[r²SCAN] C3 Nb3 Ta1 W2 [#156], neutral W-on-Nb antisite (site 3 of 3), 36-atom host supercell: density of states within about 0.4 eV of the Fermi level = 0.364 states/eV per atom
[LDA] MnSnSe4, neutral Se vacancy (next to 1 Mn and 2 Sn) in a sheet, 36-atom cell: density of states within about 0.4 eV of the Fermi level = 0.333 states/eV per atom, spin polarisation near the Fermi level = -31.61 %, largest spin moment on one atom = 2.837 μB